Simulation summary

## β-silicon nitride (P63/m, no. 176), O_N–Hf_Si
hybrid DFT (HSE06) results
remark: shallow levels aren't counted
highest stable charge: 1 e
lowest stable charge: -3 e

## Cu2ZnSiTe2S2 (C2), S on Te's site, in the growth that favours it most
r2SCAN with HSE06 band edges results
formation energy with Fermi level in mid gap: 0.16 eV

## nickel monosilicide (Pmmn, no. 59), dilute As solute
DFT (r2SCAN) results
remark: it replaces Si; with a chemical potential of -0.16 eV for the replaced atom
heat of solution from its element: 1.09 eV

## SrCuAs (P63/mmc, no. 194), v_Cu[0], at the Cu-rich extreme
DFT (r2SCAN) results
unrelaxed formation energy: 0.01 eV